First-principles data

compound  space group  system  functional  remark  result
Ru2Si  Pnma  interstitial Ru (Ru_i)  r2SCAN  not checked against measurements; its lowest form is Ru on Si's site plus Si interstitial  saddle-point volume minus initial-state volume for a jump along c 2.0 Å^3; Vineyard attempt frequency along c 4.6 THz; absolute value of the imaginary vibrational frequency at the transition state for the jump along the c axis 1.4 THz
P21/c phase of HfO2  -  epitaxial constraint: polar phase (111), biaxial strain -1%, orientation chosen by lowest energy for this phase  PBEsol  not checked against measurements; the monoclinic phase is strongly distorted  relative energy (polar Pca2_1 film = 0) 20.7 meV per formula unit
methylated amorphous SiO2 (a model of SiOCH), with 2.8 Si-CH3 and 1.4 OH per nm²  -  reaction CF3COOH → O2CCF3* + H* (opening one of the surface's Si-O bonds), 1.45 nm² cell  r²SCAN+rVV10  one patch of a glass that a learned potential made; the slab may have a lower form  dTS(H–O) of the bond formed in the reaction 0.99 Å; dTS(O–Si) of the bond formed in the reaction 1.77 Å; O–H separation at the saddle point for the bond that breaks 1.66 Å; O–Si separation at the saddle point for the bond that breaks 2.29 Å; lower bound on ν_imag of the transition state 105 cm-1
amorphous-phase In2O3  -  In atom (bonded to 6 O at 2.13 to 2.42 Å), quenched sample no. 3, free of defects  r2SCAN  such values missed their lab check, which had only other elements; a learned potential made the glass  ¹¹⁵In C_Q 135 MHz; quadrupole asymmetry parameter η 0.62
near-interfacial V_O in an amorphous HfO2/SiO2 bilayer, both layers amorphous  -  1.5 Å into the amorphous SiO2 from interface 1, total charge 0, reaction: the O vacancy + H2 → 2 H on its cations  r2SCAN  one path at one site in one model; the H2 is bound to the site; only H's modes are counted; not checked against measurements  zero-point energy contribution to the forward reaction barrier for hydrogen (¹H) -0.066 eV; ZPE correction to Ea,fwd with D in place of H -0.047 eV; ZPE correction to the reverse activation energy (H) -0.071 eV; ΔZPE of the reverse barrier with deuterium -0.051 eV; ZPE(final state) − ZPE(initial state), H isotope 0.006 eV; ZPE correction to the reaction energy (D) 0.004 eV
oxygen-deficient Al-doped rutile TiO2 (2 Ti-site Al and 1 O vacancy in 8 f.u.)  -  fully strained single-domain (101) epilayer on SnO2, lowest-energy configuration sampled, SG P1, axes as in ideal rutile, at 0 K and constant strain  r²SCAN+rVV10 with PBEsol's Born charges and ε∞  this method missed its lab check; the cell is polar, so this may be a frozen ferroelectric's response; r2SCAN+rVV10 missed a lab check of how strain shifts anatase's soft mode; undoped rutile TiO2 comes out much too soft  out-of-plane induced polarization at 1 MV/cm (softer sense) 7.66 μC/cm²; energy-storage density W at 1 MV/cm normal to the film in the softer sense 3.99 J/cm³
the gas-phase reaction AuMe3(PMe3) → AuMe3 + PMe3  -  -  PBE0-D3(BJ)  -  reactant Au-P distance to the leaving group 2.329 Å; total Wiberg-Mayer bond index to the leaving ligand 0.39; relaxed force constant of the dissociating bond 162 N/m; q_Bader(LG), reactant (LG = leaving group) 0.41 e; De to unrelaxed fragments 212 kJ mol⁻¹
the reaction C2H4* → CH2CH* + H* on Ir(111) precovered with 3.9 C per nm²  -  1.03 nm² cell  rev-vdW-DF2  the search may have missed a lower arrangement of the layer  length of the breaking C-H bond in the transition state 1.51 Å; ν_imag of the transition state (magnitude, slab frozen) 711 cm-1; Bader charge on the adsorbate in the transition state (net) -0.11 e; zero-point energy contribution to the forward activation barrier -0.14 eV
gaseous Ir(MeCp)⁺  -  doublet, cation of: (methylcyclopentadienyl)iridium  ωB97X-D3(BJ)  -  min. Ir-C distance (centre to ligand) 2.106 Å; longest centre–ligand distance r_max(Ir–C) 2.193 Å
anatase modification of TiO2  -  (100) film at -2% biaxial strain, space group Imma, the ideal anatase cell's axes, single domain at 0 K and fixed strain  LDA  the same calculation in r2SCAN+rVV10 missed its lab check  large-signal out-of-plane permittivity over ±1 MV/cm 71.1; P_ind normal to the film (E = 1 MV/cm) 6.20 μC/cm²; energy-storage density W at 1 MV/cm normal to the film 3.07 J/cm³
defect complex of an oxygen vacancy and an added nitrogen atom near the a-Al2O3/a-InGa3Zn2O8 heterointerface  -  0.8 Å from interface 2 on the amorphous InGa3Zn2O8 side  HSE06  one site in one model; shallow levels aren't counted; includes a wider rearrangement of the stack  most stable defect charge state with the Fermi energy at the amorphous InGa3Zn2O8 valence-band edge 4 e; stable defect charge for the Fermi level at the bottom of the conduction band of amorphous InGa3Zn2O8 -1 e
the reaction CH3NH2* → CH2NH2* + H* on Cu(111)  -  -  RPBE//rev-vdW-DF2  -  activation energy from the adsorbed reactant 1.52 eV; saddle-point energy with respect to the gaseous reactant 1.32 eV
dissociative electron capture by Mo(PF3) to form Mo + PF3⁻ in the gas phase  -  -  r²SCAN-D4//ωB97X-D3(BJ)  not checked against measurements; a ground state's spin is unsure  thermodynamic threshold (T = 0 K) 0.35 eV
bare Ru(0001) surface  -  surface Ru atom (bonded to 9 Ru, and to S of the adsorbate; level with the adsorbate-free surface's top heavy atom; one of 2 alike) beside the adsorbed product of the step EtSH → SEt* + H* (EtSH dissociates at a bond to H), adsorbed at an areal density of 0.99/nm²  r²SCAN ΔSCF on r²SCAN+rVV10 geometries  its lab check passed, but had no case like this; the product may have lower forms  EB(Ru 3d5/2) (EF = 0, calibrated to one experimental line) 279.72 eV; XPS chemical shift of Ru 3d5/2 from the substrate component -0.28 eV; initial-state contribution to the Ru 3d5/2 core-level shift relative to the substrate peak -0.25 eV; final-state contribution to the Ru 3d5/2 core-level shift relative to the substrate peak -0.03 eV
c-Si  -  Ta interstitial defect (Ta_i), charge +2, spin 3/2, about Td symmetry, nucleus: Si with 4 Si at 2.35 to 2.36 Å, 5.96 Å from the atom with the most spin, mean of 12 alike  r²SCAN on HSE06 geometries  sensitive to the k-mesh  Voronoi spin population of the atom 0.010 electrons
wurtzite AlN  P63mc  C on Al's site, charge -1, Cs symmetry  PBEsol at r²SCAN's lattice  -  mean separation of the defect's carbon atom from 3 neighbouring nitrogen atoms 1.565 Å
a-WO3 surface (4.1 OH nm⁻²) representing the native oxide of tungsten  -  reaction Ru(tmm)(CO)3 → Ru(tmm)(CO)2* + CO (Ru(tmm)(CO)3 = tricarbonyl(trimethylenemethane)ruthenium) at a full inhibitor layer of trimethoxy(propyl)silane (bound by Si(nPr)(OMe)3 + H* → SiC5H13O2* + CH4O; 2.0 per nm²), cell footprint 1.46 nm²  rev-vdW-DF2//r²SCAN+rVV10  not checked against measurements; an unconfirmed saddle; one patch of a glass that a learned potential made  saddle-point energy relative to the isolated reactants 1.79 eV; ΔE‡ (from the adsorbed state) 2.28 eV; TS energy on the inhibited surface relative to that on the uninhibited surface, each at its best site 0.73 eV
Cr adatom on a free-standing InSe monolayer containing a single top-layer Se vacancy  -  -  RPBE on r²SCAN+rVV10 geometries  the same calculation in r2SCAN+rVV10 missed its lab check  binding energy at the most stable site, relative to the free atom (positive = bound) 2.31 eV; ETS (through-sheet penetration, free atom = 0) -0.74 eV; lowest-energy-site energy with respect to an adatom on the pristine monolayer -1.21 eV; relative energy of the pass-through transition state (zero: adatom on pristine sheet) 0.35 eV
monoclinic (P21/c) HfO2 with Y on 6.25% of the cation sites and compensating vacancies on 1.56% of the O sites  -  clamped to the polar phase's (001) plane at -2% biaxial strain, in its own lowest orientation, one quasi-random Hf30Y2O63 cell  LDA  not checked against measurements  calculated energy band gap (counting any defect levels) 3.50 eV
amorphous-phase InGaZnO4  -  In atom (neighbours O at 2.08, 2.09, 2.18, 2.21 and 2.23 Å; nearest metal Ga at 3.08 Å; 4.6 Å from the defect) at an O vacancy (charge +1; the missing O was bonded to 1 In, 1 Ga and 1 Zn; nearest metals Ga at 1.7 Å, Zn at 2.1 Å, In at 2.4 Å, Zn at 3.0 Å and Ga at 3.5 Å)  LAK on r²SCAN geometries  not checked against measurements; a learned potential made the glass; the isotropic part lacks core polarization; this form is never the stable one in HSE06  ¹¹⁵In Fermi contact hyperfine coupling 39.2 MHz; principal ¹¹⁵In hyperfine coupling constant of least magnitude 37.3 MHz; ¹¹⁵In hyperfine interaction along the principal axis of second-strongest coupling 37.5 MHz; ¹¹⁵In hyperfine coupling tensor principal component (largest in magnitude) 42.8 MHz
gas-phase dissociative electron attachment e⁻ + AlCl2(dmp) → AlCl2⁻ + dmp  -  dmp: 3-dimethylaminopropyl  B2GP-PLYP-D3(BJ)//ωB97X-D3(BJ)  not checked against measurements  thermodynamic threshold (T = 0 K) 2.51 eV
the gas-phase ligand exchange Ti(N(CH3)2)2Cl2 + AlH3 → TiH(N(CH3)2)Cl2 + AlH2(N(CH3)2)  -  -  PBE0-D3(BJ)//ωB97X-D3(BJ)  not checked against measurements  enthalpy of reaction at 298 K 32.1 kJ mol⁻¹
amorphous In-Ga-Zn oxide (In:Ga:Zn = 1:1:2)  -  Zn atom (bonded to 4 O; 3.02 Å from the defect) at an O vacancy (charge 0; the missing O was bonded to 2 In and 2 Zn; nearest metals Zn at 1.7 Å, In at 2.2 Å, In at 2.6 Å, Zn at 3.0 Å and Ga at 3.1 Å)  r2SCAN  not checked against measurements; a learned potential made the glass; with the core hole its sign may differ  initial-state Zn 1s core-level shift (CLS) from the mean Zn binding energy in the defect-free film 0.21 eV; initial-state chemical shift of the Zn 1s XPS binding energy from the same atom's defect-free value 0.02 eV
isolated neutral Ca–Sb atom pair  -  lowest electronic state found, positive when Sb carries the partial positive charge  scalar-relativistic r²SCAN  -  permanent dipole moment (PDM) at R = 0.25 Å 1.04 D; permanent dipole moment (PDM) at R = 0.3 Å 2.76 D; permanent dipole moment (PDM) at R = 0.35 Å 1.69 D; permanent dipole moment (PDM) at R = 0.4 Å 2.02 D; permanent dipole moment (PDM) at R = 0.45 Å -3.61 D; permanent dipole moment (PDM) at R = 0.5 Å -4.79 D
3C-SiC (F-43m) with Ga on 3.12% of the Si sites (1.5×10²¹ cm⁻³)  -  periodic array of neutral dopants, at the undoped r2SCAN lattice, no spin-orbit coupling  TASK on r²SCAN geometries  not checked against measurements  hole Fermi energy Ev − EF of the undoped host at equal hole density in the rigid-band approximation 0.166 eV; N(EF) of the undoped host with rigid bands at the same hole concentration 1.3e+22 per eV per cm³
a-Si3N4 with 4.3 NH2/nm² and 4.3 NH/nm²  -  reaction N-H* + MoO2Cl2 → N-MoO2Cl* + HCl at a full inhibitor layer of CF3C2H4SH (bound by CF3C2H4SH + NH2* → C3H4SF3* + NH3; 3.4 per nm²), cell footprint 1.16 nm²  ωB97M-V//r²SCAN+rVV10  not checked against measurements; its edge-sharing tetrahedra may be unusually reactive; one patch of a glass that a learned potential made; the slab has a lower form  final-state energy with products adsorbed, relative to reactants at infinite separation 0.72 eV
a rearranged form of fluorinated monoclinic ZrO2(-111), with F, after replacing 4.5 O per nm² by 2 F each  -  1.33 nm² cell  RPBE//r²SCAN+rVV10  a rebuilt layer, which a real surface needn't reach  vacuum potential energy step change from the unmodified surface, relative to the deep-slab potential -0.56 eV
cubic BN  -  H interstitial defect (H_i), neutral charge state, 1 unpaired electron, defect concentration 1 × 10²⁰ cm⁻³, T = 300 K, RTA  HSE06 (partly with r²SCAN force constants) + T-matrix and Boltzmann transport  the same calculation in r2SCAN missed its lab check; leaves out scattering by the defect's spin or reorientation; from a small supercell, whose images affect the defect strongly  phonon frequency f_50 at 50% of the accumulated κph 7.5 THz; phonon mean free path at 50% cumulative thermal conductivity 460 nm
an O vacancy with added NH near the interface of amorphous SiO2 on amorphous InGaZnO4  -  3.3 Å into the amorphous InGaZnO4 from interface 1  HSE06  one site in one model; the passivant doesn't stay bonded at the defect  total spin moment in charge state +2 0.00 Bohr magnetons
isolated neutral Cl–Zn atom pair  -  pair potential normalized to the Coulomb repulsion of the bare nuclei, lowest electronic state obtained  scalar-relativistic r²SCAN  not checked against measurements  interatomic screening function at 1.1 Å separation 0.00673; interatomic screening function at 1.2 Å separation 0.00464; interatomic screening function at 1.3 Å separation 0.00306; interatomic screening function at 1.4 Å separation 0.00189; interatomic screening function at 1.5 Å separation 0.00103; interatomic screening function at 1.6 Å separation 0.000411
initially bare Ni(111), after adsorbing 28.9 H per nm²  -  reaction 1/2 H2(g) → H(surface), 0.62 nm² cell  rev-vdW-DF2//r²SCAN+rVV10  r2SCAN+rVV10 missed its lab check; its electronic state is in doubt  average reaction energy from zero to this coverage -0.31 eV; average ΔE of reaction over the coverage range from 19.2 per nm² to the present coverage 0.08 eV
A-La2O3  -  Ge-on-La substitution (GeLa)  DD-RSH-CAM  this method missed its lab check  maximum stable charge state 1 e; minimum stable charge state -1 e